DFT results

Calculations on Cu2Hg2SF6 (space group #227) with r2SCAN yield an asymmetry parameter of the electric field gradient at F of 0.17.
Calculations on La12InSi6 (space group #204) with r2SCAN yield an asymmetry parameter of the electric field gradient at Si of 0.01.
Calculations on CaYZn (space group I4mm) with r2SCAN yield an asymmetry parameter of the electric field gradient at Zn of 0.00, a Zn quadrupolar coupling magnitude of 1.22 MHz and a highest pure quadrupole resonance frequency of zinc of 0.367 MHz.
With r2SCAN+rVV10, we obtain for Rb4CaCd3Br12 (space group Im-3m) an asymmetry parameter of the electric field gradient at Cd of 0.00.